First-principles data

According to DFT (LDA), the (11-20) surface of SrMg2P2 in P-3m1 (12.8 Å film) (remark: doubtful: it includes the strain energy of another functional's geometry) has a surface energy of 1.0 J/m².
At the DFT (PBEsol) level, a neutral Ba interstitial in Ba2Sr6Au in Fm-3m (36-atom cell) shows a density of states within about 0.4 eV of the Fermi level of 1.258 states/eV per atom.
At the DFT (r2SCAN) level, the (010) surface plane of Al5P4Sb in Cm (7.9 Å thick film) shows a calculated band gap of 1.5 eV.
At the MACE-MPA-0 (machine-learned potential) level, Co8Nb3Ta5 in Cm shows a transverse speed of sound in a polycrystal of 2.243 km/s and an elastic Debye temperature of 310.2 K.
At the DFT (PBEsol) level, BiLa4Sb3Y4 in I4mm shows a longitudinal speed of sound in a polycrystal of 3.878 km/s, a transverse speed of sound in a polycrystal of 2.153 km/s and an elastic Debye temperature of 228.8 K.
According to MACE-MPA-0 (machine-learned potential), CsKNa2SeTe in Pm has a transverse speed of sound in a polycrystal of 1.613 km/s and an elastic Debye temperature of 163.2 K.
At the DFT (r2SCAN) level, Re substituting for Ga (site 2 of 2) in CaGa4O7 in C2/c (1 in 8) shows a substitution energy of 4.8 eV.
According to DFT (r2SCAN), Cl5Cs2In in I4mm has a bulk modulus of 11 GPa.